Calculated properties

formula, symmetry, system, method, remark, E_form [eV]
Pb2Sn4S3Se3, Pm, "neutral Se-on-Pb antisite (next to 5 S and 1 Se), 24-atom cell, from the pure elements", PET-OMat-S (machine-learned potential), -, 2.05
TiNb2TaC4, P2/m, "neutral Nb-on-Ti antisite, 32-atom cell, from the pure elements", r2SCAN, -, 0.90
SnPtSe4, P-3m1, "Sn_Se[0] center (next to 3 Pt), 24-atom simulation cell, with respect to the elemental phases", PBE+D3(BJ), doubtful: it relaxed to a cell whose proportions differ from the given one's by over 8%, 0.17
Na2Cu4S3, C2/m, "Cu_Na[0] center (13-fold site), 36-atom simulation cell, with respect to the elemental phases", vdW-DF-cx, doubtful: it includes the strain energy of another functional's geometry, 2.69